Simulation summary

Bi4Se5S (Pm, monoclinic) / PET-OMat-S+D3(BJ) (machine-learned potential) / average volume per atom: 27.9 Å^3/atom